{"compound": "Ru(C2H5)Cp(CO)2 adsorbed on Ru(0001) precovered with 1.3 (Cp) per nm²", "system": "periodic surface cell of 1.59 square nanometres", "method": "RPBE//rev-vdW-DF2", "remark": "the same calculation in rev-vdW-DF2 missed its lab check on clean surfaces", "adsorption energy, with more negative values meaning stronger binding [eV]": -0.20, "weakening of adsorption relative to the clean surface (positive if weaker) [eV]": 0.14}
{"compound": "monoclinic (P21/c) HfO2 with Gd on 6.25% of the cation sites and compensating vacancies on 1.56% of the O sites", "system": "clamped to the polar phase's (001) plane at -1% biaxial strain, in its own lowest orientation, one quasi-random Hf30Gd2O63 cell", "method": "DFT (LDA)", "remark": "not checked against measurements", "mean static dielectric constant at fixed strain": 16.8, "out-of-plane static permittivity at fixed strain, long axis along the film normal and twofold axis in plane": 14.5, "average high-frequency dielectric constant ε∞": 4.95, "smallest eigenvalue of the static εr tensor at zero strain change": 14.2, "median principal value of the static relative permittivity tensor, constant strain": 17.6, "highest principal static k value at fixed strain": 18.5}
{"compound": "isolated neutral H–Li atom pair", "system": "lowest state found, head-on (180° c.m. scattering), c.m. energies", "method": "scalar-relativistic r2SCAN", "remark": "not checked against measurements", "closest-approach distance at 1 eV [Å]": 0.942, "closest-approach distance at 3 eV [Å]": 0.838, "closest-approach distance at 10 eV [Å]": 0.635, "closest-approach distance at 30 eV [Å]": 0.3918, "closest-approach distance at 100 eV [Å]": 0.1934, "closest-approach distance at 300 eV [Å]": 0.0945}
{"compound": "NO (one molecule) on hexagonal bilayer SiO₂ (free-standing, no defects)", "method": "rev-vdW-DF2 on r2SCAN+rVV10 geometries", "remark": "r2SCAN+rVV10 missed its lab check on the few such cases measured", "adsorption energy (in its physisorption well on the way out, negative if bound) [eV]": -0.115, "adsorption energy (in its physisorption well on the way in, negative if bound) [eV]": -0.088, "potential energy at the intrapore minimum (free-gas limit taken as zero) [eV]": -0.041}
{"compound": "reduced-density amorphous InGaZnO₄ (ρ = 5.53 g cm⁻³)", "system": "O atom (bonded to 1 Ga and 2 Zn; to 1 Ga and 3 Zn without the defect; 2.86 Å from the defect) at interstitial H (charge -1; as a hydroxyl; nearest metals Zn at 2.3 Å, Zn at 2.4 Å, Ga at 3.0 Å, In at 3.0 Å and Zn at 3.0 Å)", "method": "DFT-r2SCAN", "remark": "such values missed their lab check; a learned potential made the glass; metals trap two of the electrons, and in HSE06 such forms are almost never as stable as charge +1; includes a lasting rearrangement of the glass", "electric quadrupole coupling constant C_Q of the O-17 nucleus [MHz]": 4.80, "asymmetry ηQ of the quadrupole coupling tensor": 0.69}
{"compound": "polar orthorhombic (Pca21) HfO2 with Al on 18.8% of the cation sites and compensating vacancies on 4.69% of the O sites", "system": "stress-free, one quasi-random Hf26Al6O61 cell", "method": "DFT-PBEsol", "remark": "not checked against measurements; the polar phase is strongly distorted", "a-axis lattice parameter [Å]": 5.196, "cell parameter b [Å]": 4.957, "cell parameter c [Å]": 5.016}
{"compound": "bare Mo(110) substrate", "system": "ordered monolayer of the thiol C11H22S (R-SH → RS* + ½ H2, R = undec-10-enyl), 4.77 molecules per square nanometre, with 1 in the computational cell", "method": "rev-vdW-DF2", "remark": "this kind of calculation missed its lab check", "height of the monolayer's topmost atom above that of the uncoated surface, excluding hydrogen atoms [Å]": 13.8}
{"compound": "the gas-phase dissociative electron attachment e⁻ + ReOF5 → ReOF4⁻ + F", "method": "ωB97M-V//ωB97X-D3(BJ)", "remark": "not checked against measurements; far from the other functionals", "0 K thermochemical limit for the reaction [eV]": -0.37}